Calculated properties

We ran DFT-r2SCAN on Zr on Si's site in diamond cubic Si in Fd-3m (neutral, Zr relaxed off the site) and found that its distance from Zr to Si (the 3 nearest Si among the neighbors of Zr and of its starting site) is 2.54 Å, its stretching force constant between Zr and Si (the 3 nearest Si among the neighbors of Zr and of its starting site) is 9.5 eV/Å², its distance from Zr to Si (the 4th nearest Si among the neighbors of Zr and of its starting site) is 2.86 Å and its stretching force constant between Zr and Si (the 4th nearest Si among the neighbors of Zr and of its starting site) is 3.5 eV/Å².